First-principles data

orthorhombic Na$_2$PdSe$_2$ in No. 63 | DFT-r2SCAN | cell volume per atom 23.1 A^3/atom
tetragonal InAl$_3$Sb$_4$ in No. 121 | DFT-HSE06 | calculated band gap E$_g$ 1.63 eV
BaAg2S2 in P-3m1 | r2SCAN+rVV10 | ρ$_{calc}$ 5.86 g/cm3 | energy above the lowest-energy combination of other phases 10 meV per atom | crystal binding energy relative to isolated atoms 4.00 eV atom⁻¹
LiAsP2O7 in P21 | DFT-r2SCAN | ρ$_{calc}$ 2.89 g/cm3 | energy above the lowest-energy combination of other phases 28 meV per atom | crystal binding energy relative to isolated atoms 4.94 eV atom⁻¹
orthorhombic YBe$_2$Al$_2$ in No. 74 | DFT-r2SCAN | ΔE$_f$ -0.23 eV atom⁻¹
monoclinic Na$_2$TiO$_3$ in No. 15, gap: G0W0 | G0W0@r2SCAN | minimum vertical gap from one-shot GW before the excitonic correction 6.34 eV
tetragonal La$_2$YbTh in No. 123 | DFT-r2SCAN | ΔE$_f$ 0.06 eV atom⁻¹
Ta2VC2 in R-3m | DFT-r2SCAN | cell volume per atom 11.9 A^3/atom
hexagonal KReN$_2$ in No. 194 | DFT-r2SCAN | total magnetic moment per atom 0.00 Bohr magnetons per atom
Hg4ZrCl5 in Amm2 | r2SCAN+rVV10 | ΔE$_f$ -1.17 eV atom⁻¹
tetragonal HgZnGeS$_4$ in No. 82 | an optimally tuned hybrid (PBE-based) | tuned amount of Fock exchange in the short range 26.8 % | spread of the Wannier function used for tuning 2.01 Å²
rhombohedral BiInTeSe$_2$ in No. 160 | HSE06+D3 | cell volume per atom 27.0 A^3/atom